Simulation summary

## InH2(PH3) + H⁺ + 2e⁻ channel in the electron ionization of gas-phase InH3(PH3)
ωB97M-V//ωB97X-D3(BJ) results
remark: not checked against measurements
thermochemical threshold E_th(0 K): 16.58 eV

## gas-phase electron-impact dissociative ionization Pt(CO)2(PH3) + e⁻ → PH3⁺ + Pt(CO)2 + 2e⁻
r2SCAN-D4//ωB97X-D3(BJ) results
remark: not checked against measurements
thermochemical threshold E_th(0 K): 10.71 eV

## the gas-phase dissociative ionization e⁻ + Mo(Me-amd) → Mo + Me-amd⁺ (rearranged) + 2 e⁻, Me-amd: N,N'-dimethylacetamidinato
r2SCAN-D4//ωB97X-D3(BJ) results
remark: not checked against measurements
thermochemical threshold E_th(0 K): 10.74 eV

## gas-phase ion-pair formation e⁻ + GeMe(OMe)2 → Ge(OMe)2⁺ (rearranged) + CH3⁻ + e⁻
ωB97M-V//ωB97X-D3(BJ) results
remark: not checked against measurements
thermochemical threshold E_th(0 K): 9.74 eV

## MoO(g) + e⁻ → Mo⁻(g) + O(g)
PBE0-D3(BJ)//ωB97X-D3(BJ) results
remark: not checked against measurements
thermochemical threshold E_th(0 K): 4.70 eV

## gas-phase dissociative ionization e⁻ + Li(MeCp) → Li⁺ + MeCp + 2 e⁻
B2GP-PLYP-D3(BJ)//ωB97X-D3(BJ) results
remark: not checked against measurements
thermochemical threshold E_th(0 K): 8.95 eV

## fragmentation of a free LiCl molecule into Li⁺ + Cl⁻ by inelastic electron scattering
B2GP-PLYP-D3(BJ)//ωB97X-D3(BJ) results
remark: not checked against measurements
thermochemical threshold E_th(0 K): 6.65 eV

## the gas-phase ion-pair formation e⁻ + InCl2(NH3) → InCl2⁻ + NH3⁺ + e⁻
CCSD(T)//ωB97X-D3(BJ) results
remark: not checked against measurements
thermochemical threshold E_th(0 K): 7.67 eV

## gas-phase negative ion formation via e⁻ + HfH2F → HfH2 + F⁻
ωB97M-V//ωB97X-D3(BJ) results
remark: not checked against measurements; a structure keeps a stray imaginary mode; spin-contaminated
thermochemical threshold E_th(0 K): 3.69 eV

## the gas-phase dissociative electron attachment e⁻ + GaH2(NHMe) → GaH2 + NHMe⁻
PBE0-D3(BJ)//ωB97X-D3(BJ) results
remark: not checked against measurements
thermochemical threshold E_th(0 K): 3.27 eV

## electron-impact cracking of AlH3(NH3) gas to AlH2(NH3)⁺ + H + 2e⁻
r2SCAN-D4//ωB97X-D3(BJ) results
remark: not checked against measurements
thermochemical threshold E_th(0 K): 9.25 eV

## gas-phase dissociative electron attachment e⁻ + GaCl3(OMe2) → GaCl2(OMe2)⁻ (as loosely held pieces) + Cl
PBE0-D3(BJ)//ωB97X-D3(BJ) results
remark: not checked against measurements
thermochemical threshold E_th(0 K): 1.79 eV

## the gas-phase dissociative electron attachment e⁻ + GaH(OtBu) → GaH + OtBu⁻
ωB97M-V//ωB97X-D3(BJ) results
remark: not checked against measurements
thermochemical threshold E_th(0 K): 0.55 eV

## the gas-phase dissociative electron attachment e⁻ + Co(O)H2 → CoH2 + O⁻
ωB97M-V//ωB97X-D3(BJ) results
remark: not checked against measurements; unsure, as CCSD(T) disagrees; the double hybrid and the other functionals disagree; a species has a lower, rearranged form; the neutral has a lower form
thermochemical threshold E_th(0 K): 1.21 eV

## gas-phase dissociative ionization e⁻ + W(tBu)F5 → W(tBu)F4 + F⁺ + 2 e⁻
PBE0-D3(BJ)//ωB97X-D3(BJ) results
remark: not checked against measurements
thermochemical threshold E_th(0 K): 21.59 eV

## gas-phase dissociative ionization e⁻ + RhMe(CO) → RhMe + CO⁺ + 2 e⁻
r2SCAN-D4//ωB97X-D3(BJ) results
remark: not checked against measurements; a ground state's spin is unsure
thermochemical threshold E_th(0 K): 16.30 eV

## gas-phase dissociative ionization e⁻ + GaCl2(OPh) → GaCl(OPh) + Cl⁺ + 2 e⁻
r2SCAN-D4//ωB97X-D3(BJ) results
remark: not checked against measurements
thermochemical threshold E_th(0 K): 17.11 eV

## fragmentation of a free SeO molecule into Se⁺ + O⁻ by inelastic electron scattering
CCSD(T)//ωB97X-D3(BJ) results
remark: not checked against measurements
thermochemical threshold E_th(0 K): 12.49 eV

## gas-phase ion-pair formation e⁻ + PhOMe → C7H7O⁺ (SMILES [CH2]Oc1ccccc1) + H⁻ + e⁻, parent molecule: anisole
B2GP-PLYP-D3(BJ)//ωB97X-D3(BJ) results
remark: not checked against measurements
thermochemical threshold E_th(0 K): 10.41 eV

## gas-phase dissociative electron attachment e⁻ + SiF4(NMe3) → SiF4⁻ + NMe3
B2GP-PLYP-D3(BJ)//ωB97X-D3(BJ) results
remark: not checked against measurements
thermochemical threshold E_th(0 K): 0.91 eV

## gas-phase dissociative ionization e⁻ + RuCpCl(CO)2 → RuCp(CO)2 + Cl⁺ + 2 e⁻
ωB97M-V//ωB97X-D3(BJ) results
remark: not checked against measurements
thermochemical threshold E_th(0 K): 16.36 eV

## the gas-phase dissociative electron attachment e⁻ + CFBr2I → CFBrI + Br⁻
PBE0-D3(BJ)//ωB97X-D3(BJ) results
remark: not checked against measurements
thermochemical threshold E_th(0 K): -0.86 eV

## gas-phase dissociative ionization e⁻ + MoCl5(NHMe2) → MoCl4(NHMe2) + Cl⁺ + 2 e⁻
ωB97M-V//ωB97X-D3(BJ) results
remark: not checked against measurements
thermochemical threshold E_th(0 K): 14.58 eV

## the gas-phase dissociative electron attachment e⁻ + SiH2(OEt)2 → SiH(OEt)2 + H⁻
ωB97M-V//ωB97X-D3(BJ) results
remark: not checked against measurements
thermochemical threshold E_th(0 K): 3.31 eV